First-principles data

compound, space group, method, static dielectric constant
LaY2AlO6, "R3, no. 146", GGA-PBEsol, 23.0
Sc2GaAl2N5, "R-3m, no. 166", r2SCAN+D3(BJ), 30.9